Relaxed structures from a DFT study of these cases:
- C on O's site with added H near the interface of amorphous Al2O3 on amorphous In3GaZn2O8
- C on O's site near the interface of amorphous Al2O3 on amorphous In3GaZn2O8

They can include metastable forms and reference structures, such as a clean host or a free molecule. Learned potentials proposed many of the starting structures, and made any amorphous part.

A periodic cell (Al52CGa10In30O157Zn20), relaxed in r2SCAN:
270
Lattice="11 0 0 0 11 0 0 0 26.1985" pbc="T T T"
O 7.54 9.469 0.247
O 0.331 10.073 0.22
In 8.232 3.505 0.407
In 2.547 3.754 0.633
O 5.543 7.153 0.611
Zn 6.923 0.232 0.803
Zn 3.576 0.357 0.758
O 9.229 5.18 0.977
Ga 5.726 5.263 1.05
In 3.471 7.451 1.099
In 9.387 9.101 1.103
O 5.962 3.178 1.162
O 1.316 7.735 1.166
O 3.849 5.218 1.408
In 0.088 6.029 1.419
Zn 0.043 2.429 1.636
O 9.177 2.239 1.728
O 3.261 9.684 1.708
O 3.268 2.056 1.89
Zn 1.331 9.702 1.981
O 1.026 3.996 2.269
O 5.852 0.106 2.417
O 9.446 7.482 2.429
O 0.866 0.786 2.588
O 8.856 10.522 2.59
O 6.538 5.635 2.746
Zn 8.464 5.719 2.687
In 5.299 2.105 2.816
O 3.972 7.257 3.152
Zn 4.128 5.212 3.418
Ga 10.329 0.097 3.522
Ga 2.342 1.569 3.471
In 4.345 9.52 3.492
Zn 8.848 2.734 3.55
O 0.577 6.526 3.623
O 0.216 9.428 3.663
O 7.139 1.965 3.949
O 9.425 4.519 3.997
O 6.201 8.925 4.127
O 3.666 0.488 4.213
O 4.702 3.552 4.21
Ga 10.207 7.733 4.152
In 7.292 10.703 4.173
In 0.645 4.461 4.318
Zn 2.327 7.169 4.257
O 10.016 1.497 4.624
In 6.449 6.912 4.555
O 2.654 5.334 4.836
O 1.764 2.61 4.877
O 2.953 8.849 5.042
O 8.585 7.163 5.064
Zn 1.189 9.532 5.402
In 6.308 2.885 5.641
O 8.857 10.123 5.63
O 6.833 5.016 5.673
Zn 4.322 0.495 6.038
O 6.353 0.46 5.995
O 10.931 8.063 5.986
In 8.931 4.989 6.056
In 3.172 3.916 6.175
O 0.043 4.77 6.304
O 5.29 7.077 6.309
In 9.178 1.027 6.502
Zn 1.141 1.671 6.523
O 4.508 2.373 6.61
O 8.132 2.951 6.735
O 1.069 10.751 6.833
In 8.895 8.405 6.94
In 3.785 8.251 7.004
Zn 0.391 6.413 7.181
Zn 5.881 5.553 7.322
O 10.598 1.981 7.596
O 4.287 10.286 7.59
O 2.119 2.908 7.726
O 9.351 6.41 7.676
C 1.697 7.782 7.662
In 6.402 10.727 8.019
O 4.209 4.747 8.062
O 7.234 8.745 8.208
Ga 0.916 9.53 8.213
O 8.329 0.558 8.375
In 4.001 2.579 8.697
In 7.791 2.764 8.846
O 5.946 1.718 8.888
O 6.847 4.822 8.909
O 10.127 9.252 8.851
In 0.392 3.091 9.107
O 3.977 8.023 9.21
Zn 8.625 5.613 9.278
O 9.443 3.872 9.709
Zn 2.302 7.346 9.77
In 3.821 10.107 9.828
O 1.679 9.814 9.88
O 3.251 1.137 10.026
In 4.91 5.205 10.045
In 9.337 0.078 10.109
In 6.818 8.337 10.241
O 5.931 10.245 10.194
O 1.869 3.724 10.416
Ga 10.272 8.098 10.353
O 10.797 1.471 10.47
O 8.652 7.175 10.503
O 0.637 6.915 10.602
Zn 1.445 0.545 10.697
O 4.681 3.263 10.713
Zn 5.971 1.599 10.891
O 7.965 1.627 10.864
O 3.265 6.235 11.111
O 6.071 6.545 11.126
O 9.869 9.526 11.541
Ga 3.071 2.702 11.566
In 9.305 2.885 11.818
In 1.5 5.253 11.899
O 3.722 9.527 12.002
Zn 8.008 6.283 12.174
In 4.518 7.497 12.265
O 2.123 1.279 12.36
O 10.832 4.054 12.44
O 6.325 8.662 12.545
O 7.974 4.453 12.598
O 5.277 1.271 12.671
Zn 5.462 10.387 12.76
O 2.92 3.994 12.886
O 10.034 1.401 13.326
Ga 9.929 8.961 13.308
O 8.7 7.554 13.507
Ga 0.855 1.428 13.636
In 2.451 9.452 13.637
O 0.625 8.344 13.723
O 3.458 7.534 13.989
O 0.954 5.631 14.066
Ga 5.875 2.062 14.193
O 5.692 3.905 14.246
Al 10.959 4.209 14.173
Al 7.543 4.182 14.29
Zn 3.857 4.486 14.377
O 7.687 2.384 14.49
In 7.127 8.517 14.544
O 6.287 10.425 14.646
O 1.294 10.915 14.584
O 0.924 2.868 14.765
O 9.392 9.908 14.822
O 9.442 4.479 15.05
Al 0.747 7.076 14.961
In 9.148 1.07 15.223
O 7.281 5.688 15.344
O 3.065 9.379 15.71
Al 3.65 7.636 15.842
O 5.222 1.566 15.913
O 4.044 5.765 15.899
O 10.205 7.241 15.864
O 5.625 7.677 15.91
Al 8.958 5.966 15.962
O 1.929 6.902 16.224
Al 6.117 0.054 16.266
O 2.994 3.526 16.301
Al 9.755 8.947 16.312
Al 1.818 10.509 16.273
Al 5.768 5.843 16.375
Al 1.225 2.641 16.53
O 8.07 8.448 16.611
O 10.383 2.049 16.716
Al 2.365 5.198 16.687
O 7.802 0.381 16.775
O 2.056 1.131 16.875
O 0.274 9.711 16.938
Al 4.526 2.861 16.953
O 0.627 4.326 17.038
O 5.723 4.174 17.215
Al 9.764 3.583 17.387
O 5.482 9.843 17.381
O 8.87 5.163 17.54
Al 6.525 8.274 17.474
O 8.024 2.879 17.817
O 3.858 7.75 17.86
O 6.598 6.412 17.953
Al 7.246 4.449 18.113
O 2.578 10.249 18.215
Al 7.893 1.22 18.33
Al 4.079 9.405 18.344
O 2.53 5.312 18.444
O 4.193 2.029 18.451
Al 2.527 1.132 18.709
Al 0.818 9.623 18.676
O 1.412 2.583 18.783
Al 2.696 6.971 18.942
Al 1.084 4.386 19.075
O 6.449 0.612 19.165
O 10.178 3.502 19.183
O 1.31 8.005 19.163
O 6.801 8.562 19.235
O 10.131 9.103 19.276
O 9.305 0.886 19.355
O 0.014 5.767 19.449
O 0.772 0.219 19.549
Al 10.862 1.859 19.519
Al 7.183 6.829 19.682
O 7.471 4.755 19.866
Al 10.638 7.451 19.912
Al 5.054 1.563 19.967
Al 9.406 5.053 19.952
O 8.894 6.826 20.032
O 4.505 9.381 20.138
Al 6.352 10.013 20.286
Al 9.447 10.363 20.263
O 3.323 0.901 20.401
O 3.402 6.801 20.548
O 1.808 4.325 20.893
O 5.902 6.416 20.863
O 5.885 2.856 20.963
O 7.94 10.228 21.073
O 0.41 1.919 21.261
Al 6.104 4.661 21.313
Al 4.795 7.787 21.299
O 5.537 0.387 21.386
Al 0.923 0.206 21.458
O 2.046 9.837 21.544
Al 3.762 10.502 21.481
O 9.8 4.654 21.637
Al 2.91 5.513 21.637
O 0.117 7.447 21.628
O 10.381 10.418 21.737
O 6.135 8.806 21.97
Al 1.337 3.11 22.083
O 4.331 4.592 22.199
Al 6.472 1.698 22.298
Al 1.667 8.168 22.394
Al 0.077 5.77 22.531
O 3.59 8.284 22.587
O 8.137 2.286 22.682
Al 7.523 9.584 22.661
O 7.149 4.858 22.826
O 1.855 6.314 22.803
O 2.732 2.423 22.993
Al 8.776 4.076 22.964
O 0.605 4.052 23.334
O 3.943 10.921 23.295
O 0.977 0.431 23.426
Al 10.417 10.009 23.434
Al 4.11 3.412 23.506
O 8.944 8.906 23.48
O 6.996 0.089 23.573
O 5.555 2.397 23.683
O 9.805 5.898 23.792
Al 2.611 0.871 23.872
O 0.71 8.816 23.868
O 4.963 6.43 24.079
Al 6.511 5.755 24.238
Al 4.1 7.899 24.214
Al 8.499 1.494 24.259
Al 5.373 10.798 24.349
Al 9.21 7.385 24.433
O 9.797 0.323 24.574
O 9.298 3.356 24.593
O 7.513 7.108 24.844
O 5.343 9.093 24.819
Al 0.023 3.865 24.966
O 3.973 3.393 25.289
O 2.773 8.037 25.349
Al 0.49 0.615 25.371
O 2.307 0.637 25.549
Al 5.648 2.589 25.596
O 6.552 4.589 25.575
Al 0.981 8.416 25.634
O 7.426 1.778 25.659
O 5.149 0.765 25.824
O 10.225 7.777 25.817
Al 6.511 8.209 25.828
O 0.408 2.341 25.869
O 0.991 4.962 25.962

A periodic cell (Al52CGa10In30O157Zn20, charge +4), relaxed in r2SCAN:
270
Lattice="11 0 0 0 11 0 0 0 26.1985" pbc="T T T"
O 0.398 10.156 0.207
In 8.354 3.51 0.346
O 7.569 9.378 0.258
In 2.58 3.605 0.537
Zn 3.606 0.244 0.637
Zn 6.868 0.114 0.693
O 5.607 7.063 0.667
O 6.022 3.142 1.098
Ga 5.734 5.164 1.067
In 3.521 7.438 1.123
In 9.456 9.234 1.06
O 9.212 5.181 1.208
In 10.982 6.251 1.237
O 1.377 7.832 1.193
O 3.831 5.146 1.454
Zn 0.133 2.361 1.604
O 3.4 1.872 1.737
O 3.348 9.652 1.698
O 9.263 2.296 1.765
Zn 1.435 9.876 1.95
O 5.912 10.892 2.442
O 1.495 3.516 2.527
O 9.481 7.575 2.457
In 5.41 1.935 2.589
O 8.921 10.523 2.62
O 0.912 0.793 2.652
O 6.5 5.432 2.789
Zn 8.435 5.79 2.888
O 4.088 7.391 3.195
Zn 3.664 4.614 3.297
Ga 2.462 1.833 3.429
Ga 10.415 0.047 3.527
O 0.741 6.394 3.515
Zn 8.787 2.653 3.554
In 4.205 9.599 3.611
O 0.422 9.429 3.707
Ga 10.531 7.759 3.925
O 7.061 1.925 3.961
O 4.317 2.972 4.013
In 7.255 10.646 4.117
O 9.463 4.389 4.171
In 5.953 6.885 4.231
O 3.391 0.384 4.345
In 0.607 4.399 4.312
Zn 2.572 6.947 4.384
O 9.963 1.354 4.744
O 5.922 9.031 4.7
O 8.015 6.729 4.847
O 2.696 5.12 4.892
O 1.638 2.598 5.012
O 3.045 8.518 5.417
Zn 1.238 9.12 5.541
O 8.763 9.996 5.504
In 5.662 2.456 5.594
O 10.668 7.877 5.79
Zn 0.634 1.325 5.893
In 8.44 4.824 5.958
O 6.651 0.659 6.13
O 5.292 6.612 6.21
Zn 3.329 0.447 6.3
O 6.548 4.112 6.355
In 8.397 8.167 6.416
In 8.809 0.915 6.519
In 2.527 3.948 6.641
O 0.434 4.615 6.579
O 1.486 10.65 6.596
O 3.913 2.277 6.792
In 4.676 8.413 6.883
Zn 10.929 6.377 7
O 8.945 3.06 7.121
O 8.957 6.319 7.414
O 10.7 1.107 7.571
Zn 5.597 5.265 7.573
O 4.25 10.335 7.626
O 6.83 8.756 7.771
In 6.263 10.918 8.06
O 3.805 4.846 8.205
Ga 0.506 10.528 8.183
In 10.785 3.092 8.402
O 8.169 0.7 8.512
O 1.816 2.984 8.465
O 0.462 7.299 8.684
O 5.826 1.881 8.818
In 7.644 2.901 8.832
O 9.986 9.643 8.819
In 3.894 2.736 8.928
O 4.37 7.957 9.099
O 6.727 4.827 9.231
Zn 8.52 5.728 9.222
Zn 3.213 6.316 9.373
C 1.251 6.894 9.616
O 1.579 10.184 9.603
O 9.402 4.053 9.677
In 6.492 8.206 9.805
In 3.672 9.997 9.794
Ga 10.213 8.36 10.137
O 5.905 10.258 10.14
O 3.446 1.118 10.242
O 8.599 7.402 10.248
In 9.199 0.23 10.264
O 10.689 1.705 10.29
Zn 1.443 0.956 10.512
Zn 5.959 1.32 10.783
O 0.781 7.158 10.792
O 7.872 1.836 10.937
O 4.726 3.168 10.87
In 5.937 4.672 11.336
O 3.557 5.981 11.308
O 6.211 6.708 11.276
O 9.911 9.636 11.529
In 9.49 3.058 11.644
O 3.638 9.507 11.919
Ga 3.541 2.202 12.032
Zn 8.07 6.694 12.091
O 0.073 4.22 12.314
O 7.906 4.676 12.321
In 1.872 5.331 12.267
In 4.528 7.553 12.324
O 2.033 1.142 12.354
O 5.102 1.299 12.719
O 6.18 8.753 12.772
Zn 5.311 10.405 12.893
O 2.984 3.695 12.984
O 10.003 1.576 13.239
Ga 9.967 9.068 13.299
O 8.709 7.718 13.518
Ga 0.802 1.419 13.649
In 2.365 9.482 13.581
O 5.736 3.974 13.741
O 0.604 8.309 13.678
O 3.316 7.528 13.953
Al 0 4.238 14.095
Al 7.6 4.33 14.101
Ga 5.957 2.092 14.192
O 1.107 5.594 14.239
O 7.709 2.557 14.442
Zn 3.918 4.401 14.466
In 7.155 8.733 14.6
O 6.356 10.733 14.628
O 1.197 10.905 14.587
O 0.891 2.881 14.739
O 9.409 4.687 14.666
O 9.411 10.021 14.807
Al 0.768 7.129 15
In 9.121 1.175 15.198
O 7.237 5.738 15.225
O 3.096 9.458 15.616
O 4.069 5.824 15.827
Al 8.948 6.011 15.808
O 10.19 7.3 15.824
Al 3.652 7.705 15.814
O 5.238 1.736 15.891
O 5.633 7.775 15.888
O 3.01 3.599 16.249
Al 6.118 0.206 16.308
Al 5.79 5.953 16.343
O 1.944 7 16.271
Al 9.776 9.019 16.302
Al 1.838 10.546 16.262
Al 1.199 2.685 16.519
O 8.07 8.589 16.587
O 10.352 2.133 16.682
Al 2.33 5.262 16.655
O 7.811 0.501 16.771
O 2.058 1.185 16.834
O 0.303 9.735 16.927
Al 4.522 2.971 16.982
O 0.624 4.372 17.018
O 5.753 4.261 17.142
O 8.873 5.151 17.339
O 5.489 9.932 17.349
Al 9.767 3.608 17.483
Al 6.537 8.355 17.465
O 3.904 7.808 17.829
O 8.032 2.928 17.892
O 6.667 6.478 17.905
Al 7.281 4.523 18.063
O 2.601 10.287 18.157
Al 4.109 9.46 18.339
Al 7.923 1.266 18.363
O 4.205 2.084 18.433
O 2.552 5.348 18.409
Al 2.532 1.162 18.684
Al 0.848 9.644 18.664
O 1.412 2.62 18.751
Al 2.742 7.011 18.907
Al 1.127 4.427 19.091
O 6.47 0.632 19.161
O 10.19 3.543 19.248
O 1.356 8.036 19.167
O 6.835 8.611 19.216
O 10.172 9.123 19.267
O 9.344 0.911 19.363
O 0.824 0.251 19.537
Al 10.894 1.888 19.546
O 0.034 5.785 19.484
Al 7.242 6.879 19.661
O 7.534 4.826 19.826
Al 5.076 1.589 19.931
Al 10.694 7.483 19.936
Al 9.444 5.098 20.071
O 8.94 6.874 20.081
O 4.545 9.416 20.127
Al 6.394 10.041 20.295
Al 9.485 10.376 20.256
O 3.373 0.912 20.36
O 3.464 6.822 20.503
O 5.959 6.453 20.84
O 5.942 2.899 20.894
O 1.867 4.34 20.87
O 7.987 10.235 21.081
O 0.457 1.943 21.266
Al 6.146 4.706 21.27
Al 4.835 7.809 21.266
Al 0.964 0.221 21.446
O 5.585 0.425 21.395
O 2.1 9.86 21.548
Al 3.804 10.525 21.459
Al 2.983 5.531 21.593
O 0.191 7.455 21.652
O 10.431 10.418 21.722
O 9.813 4.703 21.769
O 6.171 8.819 21.953
Al 1.424 3.119 22.07
Al 6.478 1.769 22.212
O 4.401 4.608 22.159
Al 1.748 8.178 22.391
Al 0.209 5.788 22.587
O 3.658 8.273 22.584
Al 7.606 9.495 22.634
O 8.171 2.157 22.706
O 7.198 4.795 22.791
O 1.977 6.334 22.79
O 2.832 2.402 22.925
Al 8.755 3.887 22.933
O 0.768 4.074 23.344
O 3.992 10.891 23.284
O 1.011 0.461 23.406
Al 10.495 9.981 23.408
Al 4.174 3.423 23.463
O 9.038 8.846 23.46
O 5.626 2.399 23.644
O 7.08 10.938 23.646
Al 2.667 0.873 23.822
O 0.799 8.837 23.887
O 10.232 5.983 24.044
O 5.052 6.383 24.116
Al 8.367 1.171 24.218
Al 6.597 5.69 24.223
Al 4.144 7.825 24.202
Al 5.412 10.688 24.315
Al 9.331 7.379 24.465
O 9.831 0.26 24.562
O 9.327 3.554 24.598
O 7.626 7.029 24.837
O 5.385 9.007 24.841
Al 0.029 4.065 24.921
O 4.047 3.389 25.245
Al 0.519 0.696 25.295
O 2.84 8.003 25.366
O 2.341 0.706 25.5
Al 5.736 2.586 25.531
O 6.615 4.529 25.559
Al 1.085 8.495 25.645
O 7.501 1.732 25.657
O 5.228 0.706 25.776
O 0.429 2.422 25.829
Al 6.561 8.092 25.818
O 10.285 7.837 25.898
O 1.004 4.934 26.148

A periodic cell (Al52CGa10In30O157Zn20, charge +4), relaxed in r2SCAN:
270
Lattice="11 0 0 0 11 0 0 0 26.1985" pbc="T T T"
O 0.359 10.128 0.235
In 8.341 3.426 0.322
O 7.523 9.396 0.33
In 2.513 3.705 0.565
Zn 3.526 0.349 0.722
O 5.608 7.055 0.676
Zn 6.822 0.139 0.801
O 9.299 5.113 0.996
Ga 5.739 5.158 1.069
In 3.506 7.388 1.081
In 9.404 9.141 1.149
O 5.969 3.1 1.204
O 1.36 7.766 1.221
O 3.854 5.145 1.43
In 0.119 6.068 1.398
Zn 0.028 2.447 1.577
O 3.275 9.688 1.694
O 9.169 2.171 1.762
O 3.315 2.018 1.914
Zn 1.337 9.71 1.975
O 1.047 3.964 2.271
O 9.435 7.472 2.472
O 0.845 0.786 2.597
Zn 8.494 5.677 2.645
O 5.874 10.961 2.55
In 5.324 2.038 2.843
O 6.57 5.508 2.814
O 8.876 10.45 2.759
O 4.021 7.251 3.148
Ga 2.341 1.536 3.432
Zn 4.04 5.077 3.376
In 4.326 9.497 3.459
Ga 10.391 0.075 3.584
Zn 8.872 2.638 3.568
O 0.594 6.519 3.683
O 0.283 9.408 3.741
O 7.171 1.862 4.037
O 9.409 4.441 4.016
Ga 10.208 7.722 4.158
In 7.255 10.626 4.238
O 3.595 0.419 4.266
O 4.712 3.476 4.284
In 0.622 4.436 4.277
Zn 2.4 7.131 4.259
In 6.405 6.652 4.582
O 6.01 8.864 4.632
O 10.129 1.434 4.792
O 1.785 2.608 4.84
O 2.631 5.289 4.822
O 8.506 7.064 5.086
O 3.118 8.717 5.207
Zn 1.302 9.34 5.447
In 6.309 2.741 5.713
O 8.754 10.078 5.732
O 6.812 4.813 5.925
In 8.892 4.888 6.032
O 10.882 8.029 6.002
O 6.208 0.397 6.072
Zn 4.111 0.505 6.118
In 3.194 3.842 6.092
Zn 1.119 1.601 6.35
O -0.001 4.622 6.339
O 5.199 6.708 6.335
In 4.879 8.658 6.505
In 9.159 0.925 6.58
O 4.479 2.336 6.715
O 1.549 10.704 6.711
O 8.238 2.806 6.822
In 8.752 8.338 6.914
Zn 0.16 6.384 6.994
Zn 5.872 5.41 7.612
O 2.027 2.851 7.671
O 9.291 6.392 7.658
O 4.277 10.237 7.741
O 10.821 1.204 7.885
C 1.768 7.096 7.983
O 6.864 8.693 7.987
O 4.061 4.746 8.085
O 2.645 7.797 8.069
In 6.368 10.825 8.125
Ga 0.593 10.474 8.253
O 8.303 0.527 8.515
In 4.002 2.7 8.746
O 10.15 9.289 8.744
In 7.833 2.75 8.901
O 5.929 1.773 8.974
In 0.468 3.061 9.045
O 6.979 4.716 9.174
Zn 8.787 5.626 9.336
O 9.595 3.847 9.59
Zn 3.419 5.488 9.709
O 1.573 10.125 9.765
In 3.678 10.29 9.853
O 3.249 1.33 10.092
In 6.613 8.249 10.234
O 5.798 10.197 10.191
In 9.279 0.206 10.289
O 1.94 4.006 10.322
O 8.423 7.31 10.336
Ga 10.097 8.238 10.303
O 5.335 6.555 10.538
O 10.809 1.595 10.566
O 4.718 3.416 10.783
O 2.657 6.803 10.819
Zn 1.49 0.711 10.892
Zn 5.885 1.514 10.905
O 7.931 1.793 10.933
O 10.761 6.752 11.093
In 6.187 4.773 11.215
O 9.818 9.649 11.543
Ga 3.045 3.039 11.612
In 9.45 2.867 11.836
In 1.341 5.601 11.918
O 3.615 9.641 11.929
In 4.17 7.49 12.087
Zn 9.166 6.286 12.189
O 2.137 1.646 12.423
O 10.722 4.28 12.449
O 7.926 4.738 12.361
O 6.11 8.42 12.44
O 5.343 1.199 12.67
O 3.026 4.513 12.723
Zn 5.424 10.279 12.787
O 10.071 1.443 13.325
Ga 9.95 9.131 13.358
O 8.768 7.695 13.454
Ga 0.879 1.529 13.731
O 0.625 8.447 13.727
In 2.454 9.503 13.667
O 5.716 4.043 13.774
O 3.424 7.587 13.962
Ga 5.918 2.181 14.084
O 0.926 5.769 14.066
Al 7.571 4.386 14.164
Al 10.94 4.36 14.206
O 7.722 2.579 14.358
Zn 3.868 4.645 14.363
In 7.007 8.312 14.44
O 1.346 0.003 14.571
O 6.297 10.295 14.571
O 0.91 3.021 14.759
O 9.333 4.763 14.788
O 9.438 10.054 14.863
Al 0.743 7.197 15
In 9.102 1.172 15.227
O 7.188 5.838 15.234
O 3.066 9.432 15.697
O 5.254 1.63 15.762
O 4.034 5.816 15.889
Al 8.885 6.127 15.936
O 10.205 7.33 15.867
Al 3.636 7.693 15.864
O 5.571 7.727 15.926
Al 6.093 0.048 16.151
O 3.002 3.584 16.243
O 1.933 6.96 16.235
Al 9.73 9.026 16.322
Al 1.826 10.559 16.301
Al 5.74 5.91 16.4
O 8.053 8.397 16.529
Al 1.203 2.719 16.551
O 7.747 0.444 16.717
O 10.347 2.158 16.654
Al 2.337 5.244 16.695
O 2.037 1.2 16.847
Al 4.523 2.876 16.891
O 0.276 9.763 16.934
O 0.606 4.398 17.02
O 5.756 4.185 17.084
O 5.476 9.901 17.342
O 8.818 5.152 17.402
Al 9.736 3.61 17.483
Al 6.52 8.331 17.456
O 8.01 2.883 17.861
O 6.59 6.428 17.939
O 3.855 7.802 17.854
Al 7.236 4.464 18.091
O 2.578 10.294 18.173
Al 7.87 1.214 18.329
Al 4.09 9.459 18.348
O 4.212 2.034 18.383
O 2.525 5.348 18.441
Al 2.517 1.164 18.694
O 1.383 2.621 18.747
Al 0.811 9.646 18.677
Al 2.704 7.011 18.943
Al 1.103 4.423 19.125
O 6.452 0.598 19.184
O 10.153 3.526 19.244
O 1.31 8.03 19.166
O 6.809 8.59 19.208
O 9.308 0.88 19.33
O 10.127 9.117 19.266
Al 10.858 1.871 19.55
O 10.998 5.771 19.503
O 0.79 0.244 19.554
Al 7.188 6.853 19.675
O 7.482 4.783 19.845
Al 5.055 1.569 19.921
Al 10.646 7.473 19.939
Al 9.396 5.08 20.065
O 8.892 6.852 20.059
O 4.513 9.407 20.137
Al 6.363 10.014 20.314
Al 9.447 10.367 20.273
O 3.352 0.922 20.358
O 3.421 6.813 20.532
O 5.879 2.88 20.912
O 1.845 4.319 20.877
O 5.91 6.43 20.855
O 7.953 10.217 21.102
O 0.42 1.932 21.273
Al 6.084 4.685 21.305
Al 4.794 7.798 21.286
O 5.537 0.401 21.411
Al 0.923 0.212 21.478
Al 3.775 10.536 21.483
Al 2.941 5.517 21.621
O 2.073 9.863 21.564
O 0.141 7.454 21.652
O 10.393 10.405 21.743
O 9.741 4.698 21.762
O 6.145 8.795 21.951
Al 1.385 3.107 22.085
Al 6.404 1.75 22.242
O 4.351 4.592 22.199
Al 1.704 8.173 22.411
Al 0.153 5.784 22.576
O 3.624 8.266 22.604
O 8.104 2.129 22.703
Al 7.564 9.481 22.661
O 7.136 4.774 22.82
O 1.922 6.332 22.792
Al 8.693 3.859 22.919
O 2.781 2.397 22.962
O 0.697 4.08 23.314
O 3.946 10.895 23.328
O 0.972 0.443 23.442
Al 10.452 9.971 23.442
Al 4.126 3.411 23.514
O 8.994 8.831 23.489
O 5.568 2.373 23.688
O 7.021 10.92 23.671
Al 2.616 0.876 23.876
O 0.755 8.815 23.899
O 10.183 5.959 24.046
O 5.011 6.363 24.15
Al 8.311 1.157 24.227
Al 4.114 7.818 24.221
Al 6.558 5.67 24.266
Al 5.36 10.692 24.376
Al 9.301 7.361 24.51
O 9.781 0.261 24.579
O 9.27 3.531 24.567
Al 10.951 4.164 24.894
O 7.59 7.017 24.867
O 5.356 8.998 24.863
Al 0.452 0.715 25.345
O 4 3.363 25.299
O 2.797 7.998 25.372
O 2.278 0.771 25.562
Al 5.672 2.559 25.608
O 6.573 4.493 25.607
O 7.431 1.706 25.668
Al 1.014 8.443 25.663
O 0.339 2.467 25.828
Al 6.547 8.106 25.845
O 5.163 0.696 25.853
O 10.25 7.826 25.923
O 1.068 5.044 25.984
